rhombohedral Ti$_{2}$Mg$_{3}$ [No. 166]
functional: r2SCAN
ρ$_{calc}$: 2.798 g/cm^3
average nearest-neighbour interatomic distance: 2.934 Å
lattice parameter a: 3.047 Å
unit cell dimension c: 37.36 Å
mean Ti-site bond distance (CN = 12): 2.984 Å

orthorhombic K$_{4}$Br$_{3}$Cl [No. 44]
functional: r2SCAN
ρ$_{calc}$: 2.070 g/cm^3
average nearest-neighbour interatomic distance: 3.181 Å
lattice parameter a: 5.545 Å
lattice constant b: 12.96 Å
unit cell dimension c: 9.635 Å
average distance d$_{avg}$ from Cl to the 5 nearest atoms: 3.163 Å